With HSE06+D3, we obtain for PtWCl6 (space group C2/m) an atomic volume of 23.8 Å³/atom.